{"formula": "SiF2 adsorbed on α-cristobalite SiO2(101) with 2.4 OSiMe3 and 2.4 OH per nm²", "case": "coverage 0.61 per nm², reacted: SiCH3F2 (with CH3 from the surface, on Si)", "xc": "rev-vdW-DF2//r2SCAN+rVV10", "remark": "not checked against measurements; one of several forms of this termination; other products may be lower", "adsorption energy with surface reaction, referenced to the gas-phase molecule (exothermic negative) [eV]": -1.44}
{"formula": "benzaldehyde adsorbed on Si(100)-(2×1), with one Cl on each dimer atom", "case": "coverage 0.85 per nm², reacted: its O on 1 Si, 1 of its C on 1 Si, inserted into a surface bond, and in the surface 1 Si-Si bond opened", "xc": "rev-vdW-DF2//r2SCAN+rVV10", "remark": "not checked against measurements; other products may be lower", "adsorption energy with surface reaction, referenced to the gas-phase molecule (exothermic negative) [eV]": -0.78}